formula & space group & case & theory & remark & result & observed \\
\hline
Al4GaInP4As2 & C2, #5 & - & HSE06 & - & computed electronic band gap 2.08 eV & - \\
AlScN2 & P4/mmm, #123 & neutral nitrogen vacancy (next to 4 Al and 2 Sc), 32-atom simulation cell, with respect to the elemental phases & PBEsol & - & defect formation enthalpy ΔH_f 3.44 eV & - \\
SnGe9 & R3m, #160 & neutral tin-on-germanium antisite (site 3 of 9), 30-atom supercell & PBEsol & - & average outward displacement of the defect's nearest neighbors 0.129 Å; maximum displacement of a host atom from its unrelaxed position 0.132 Å & - \\
beta-lanthanum metal & - & (001) facet, film thickness 7.7 Å & r2SCAN+D3(BJ) & doubtful: it includes the strain energy of another functional's geometry & E_surf 0.84 J/m2 & - \\
wurtzite SiGe & P6_3mc, #186 & (10-10) facet, 16.9 Å film with H-terminated surfaces & PBEsol & - & VBM depth below vacuum 4.26 eV & - \\
NiFe4 & Fmmm, #69 & (010) facet, film thickness 7.8 Å & PBEsol & - & density of states N(E) averaged over approximately E_F ± 0.2 eV 1.060 states/eV per atom; largest atomic spin magnetic moment 2.713 Bohr magnetons & - \\
VReSe4 & - & sheet & PET-OMat-S (machine-learned potential) & - & ΔE_f -0.56 eV atom⁻¹ & - \\
CdLa2Si & Amm2, #38 & (010) facet, film thickness 6.8 Å & LDA & - & work function φ 3.23 eV & - \\
Ga4AlAs5 & Imm2 & (100) surface, 8.1 Å film & PBEsol & - & VBM depth below vacuum 5.07 eV & - \\
CoFeB & Pbcm, #57 & - & MACE-MPA-0 (machine-learned potential) & without LO-TO splitting & highest phonon wavenumber at q = 0 (without LO–TO splitting) 535 cm^-1 & - \\
Sb6SSe2Te6 & Cm, #8 & 2D slab, 1-layer & r2SCAN+D3(BJ) & doubtful & VBM depth below vacuum 5.01 eV & - \\
GeBi4Te7 & P-3m1 & neutral Bi vacancy (site 2 of 2), 36-atom cell & rev-vdW-DF2 & doubtful: the moment doesn't fit the electron count, so bands are partly filled on this k-mesh & computed widest band gap in the vicinity of the Fermi level 0.470 eV; computed energy gap between occupied and unoccupied states 0.000 eV & undoped GeBi4Te7 (P-3m1): band gap 0.21 eV (electrical resistivity) \\
HP3-silicon(IV) sulfide & - & (110) facet, film thickness 9.5 Å & PBE0@PBE & - & VBM depth below vacuum 7.76 eV & - \\
GaTeCl & Pnnm & sheet, 1 layer & LDA & - & CBM depth below vacuum 4.28 eV & - \\
mercuric telluride (HgTe) & - & film with its surfaces parallel to the (110) planes, around 12 angstroms thick, outermost tellurium swapped out for selenium & HSE06@PBE & - & computed electronic band gap 0.72 eV & - \\
stishovite (SiO2) & P42/mnm & (100) surface, 6.3 Å film & revPBE & - & CBM depth below vacuum 3.71 eV & SiO2 (amorphous): electron affinity 0.9 eV (298 K) \\